Crystal & Space group & Theory & Remark & Result \\
\hline
monoclinic La$_6$YAl$_2$ & C2/m & r²SCAN & metallic, and in good metals electrons carry most of the heat & Pugh ratio (K/G) 1.86; longitudinal elastic wave velocity (v$_l$) 3.19 km s⁻¹; transverse wave speed c$_T$ 1.79 km s⁻¹; mean acoustic wave velocity 1.99 km s⁻¹; θ$_D$ 185 K; minimum lattice thermal conductivity 0.37 W/mK \\
rhombohedral LuIn(BO$_3$)$_2$ & R$\bar{3}$ & r²SCAN & - & average partial charge on lutetium by Bader partitioning 2.30 e; average partial charge on indium by Bader partitioning 2.06 e; average partial charge on boron by Bader partitioning 2.42 e; average partial charge on oxygen by Bader partitioning -1.53 e \\
Li3NpSb2Se6 & C2/m & r²SCAN & - & energy above hull (E$_{hull}$) 16 meV/atom; crystal binding energy relative to isolated atoms 3.50 eV/atom; density 5.66 g/cc; formation energy with SOC -1.029 eV/atom \\
Pd6InSb & P4/mmm & r²SCAN & - & 4d-projected local density of states at the Fermi level per eV per palladium atom 0.14; 5s-projected local density of states at the Fermi level per eV per indium atom 0.093; 5p-projected local density of states at the Fermi level per eV per indium atom 0.061; 5s-projected local density of states at the Fermi level per eV per antimony atom 0.004; 5p-projected local density of states at the Fermi level per eV per antimony atom 0.14 \\
Sr3Ca12Y & P4/mmm & r²SCAN & - & magnetization M 0.00 Bohr magnetons per atom \\
triclinic C$_{15}$H$_{10}$Br$_4$N$_2$ & P$\bar{1}$ & r2SCAN+rVV10 & - & average atomic basin volume of carbon from Bader analysis 10.0 Å3; average atomic basin volume of hydrogen from Bader analysis 6.8 Å3; average atomic basin volume of nitrogen from Bader analysis 14.3 Å3; average atomic basin volume of bromine from Bader analysis 34.6 Å3 \\
monoclinic NaSi$_2$BO$_6$ & C2/c & HSE & - & calculated direct band gap 7.48 eV; calculated SOC-corrected band gap 7.10 eV \\
Cs3DyY2Se6 & C2/m & r2SCAN+rVV10 & 4f levels left out & calculated direct band gap 2.54 eV \\
tetragonal ScCoNiB$_2$ & I$\bar{4}$m2 & r²SCAN & - & absorption cross section per particle volume (C$_{abs}$/V) for a small sphere immersed in water, 400 to 700 nm 19 μm²/μm³; absorption cross section per particle volume (C$_{abs}$/V) for a small sphere immersed in water, 700 to 1350 nm 4.6 μm²/μm³ \\
tetragonal Sr$_4$SbAs & P4/mmm & r2SCAN+rVV10 & - & bare plasma frequency ω$_{pl}$ 3.03 eV; rms band velocity at the Fermi level 5.45 ×10⁵ m/s; ρλ 29.5 ×10⁻¹⁶ Ω m²; plasma frequency along the direction where it is lowest 2.99 eV; Drude plasma energy (maximum over directions) 3.12 eV; ρ × λ (best axis) 28.9 ×10⁻¹⁶ Ω m² \\
rhombohedral Ce$_2$PH$_4$ & R$\bar{3}$m & r²SCAN & - & V$_{zz}$ at the P nucleus 0.57 ×10²¹ V/m²; asymmetry parameter η of the P EFG tensor 0.98 \\
monoclinic NiGeSe$_3$ & C2/m & r2SCAN+rVV10 & - & volume 23.3 Å³/atom \\
C10H18F6N4Si & P21/c & r2SCAN+rVV10 & - & formation enthalpy -0.72 eV/atom \\
tetragonal Mn$_2$PtAl & I$\bar{4}$m2 & r²SCAN & - & intensity reflection coefficient at 450 nm 48 %; intensity reflection coefficient at 550 nm 55 %; intensity reflection coefficient at 633 nm 55 %; intensity reflection coefficient at 650 nm 54 % \\
hexagonal V$_4$AlC$_2$Sb & P$\bar{6}$m2 & r²SCAN & - & minimum V–C interatomic distance 2.04 Å; minimum V–Al interatomic distance 2.75 Å; minimum V–Sb interatomic distance 2.80 Å \\
tetragonal LaBiO$_2$Cl$_2$ & P4mm & r²SCAN & - & absolute value of the nuclear quadrupole coupling constant of bismuth 97.0 MHz; position of the highest-frequency peak in the bismuth NQR spectrum 16.2 MHz; V$_{zz}$ at the O nucleus 5.70 ×10²¹ V/m²; asymmetry parameter η of the O EFG tensor 0.78; absolute value of the nuclear quadrupole coupling constant of oxygen 3.53 MHz; position of the highest-frequency peak in the oxygen NQR spectrum 0.968 MHz \\
orthorhombic LaAgAu & Immm & r²SCAN & - & bare Drude plasma energy 4.57 eV; lowest bare plasma energy over all polarisations 3.73 eV; position of the lowest plasmon resonance 10.53 eV; localized surface plasmon resonance quality factor −ε$_1$/ε$_2$ at 633 nm 1.0; solar absorptance α$_s$ (opaque) 35 %; T$_{lum}$ (film thickness 10 nm) 42 % \\
monoclinic Tl$_3$NdBi$_2$S$_6$ & C2/m & r2SCAN+rVV10 & - & formation enthalpy -0.90 eV/atom \\
SrAu3Al4 & P4/mmm & r²SCAN & - & calculated SOC-corrected band gap 0.00 eV \\
cubic Co$_3$InB & Pm$\bar{3}$m & r²SCAN & - & absolute value of the nuclear quadrupole coupling constant of indium 23.7 MHz; position of the highest-frequency peak in the indium NQR spectrum 3.94 MHz; V$_{zz}$ at the B nucleus -0.09 ×10²¹ V/m²; asymmetry parameter η of the B EFG tensor 0.00; absolute value of the nuclear quadrupole coupling constant of boron 0.087 MHz; position of the highest-frequency peak in the boron NQR spectrum 0.043 MHz \\
RbBaCrCl6 & P-31c & r2SCAN+U+rVV10 & - & absolute value of the nuclear quadrupole coupling constant of barium 55.7 MHz; position of the highest-frequency peak in the barium NQR spectrum 27.8 MHz; V$_{zz}$ at the Cr nucleus -0.116 ×10²¹ V/m²; asymmetry parameter η of the Cr EFG tensor 0.00; absolute value of the nuclear quadrupole coupling constant of chromium 0.420 MHz; position of the highest-frequency peak in the chromium NQR spectrum 0.210 MHz \\
Cl₆LiTbTl₂ & P2₁/c & r2SCAN+rVV10 & - & volume 26.2 Å³/atom \\
tetragonal LiZr$_3$Ir$_4$ & I4/mmm & r²SCAN & - & width of the hyperbolic region 0.00 eV; ⟨ε$_2$^inter⟩ (800–2500 nm) 33 \\
tetragonal K$_2$BaNp$_2$S$_7$ & I4/mmm & r2SCAN+rVV10 & - & splitting between the top valence band and the next same-spin band 0.44 eV \\
tetragonal La$_5$InTe$_4$ & I4/m & r2SCAN+rVV10 & - & (ρλ)_max (worst transport axis) 33.9 ×10⁻¹⁶ Ω m² \\
CoPt5Cu4 & P4/mmm & r²SCAN & - & V$_{zz}$ at the Co nucleus -7.03 ×10²¹ V/m²; asymmetry parameter η of the Co EFG tensor 0.00; absolute value of the nuclear quadrupole coupling constant of cobalt 71.4 MHz; position of the highest-frequency peak in the cobalt NQR spectrum 15.3 MHz \\
Y5Sc5Sn6 & Amm2 & r²SCAN & - & spin contribution to the total magnetic moment with SOC 1.37 μB per formula unit \\
monoclinic Hf$_4$Pd$_2$In$_5$ & P2/m & r²SCAN & - & volume 20.9 Å³/atom \\
trigonal Ca$_4$Mg$_3$In$_2$ & P$\bar{3}$m1 & r²SCAN & - & formation enthalpy -0.30 eV/atom \\
tetragonal Na$_5$Co$_2$S$_4$Br & I4mm & r²SCAN & - & electron effective mass in the ab plane 21 m_0; electron m* (∥ c) 5.7 m_0 \\
orthorhombic HfNiIr & Cmcm & r²SCAN & - & average atomic basin volume of hafnium from Bader analysis 11.9 Å3; average atomic basin volume of nickel from Bader analysis 12.4 Å3; average atomic basin volume of iridium from Bader analysis 20.2 Å3 \\
orthorhombic La$_3$Ag$_9$Zn$_2$ & Immm & r²SCAN & - & average partial charge on lanthanum by Bader partitioning 1.53 e; average partial charge on silver by Bader partitioning -0.51 e; average partial charge on zinc by Bader partitioning 0.00 e \\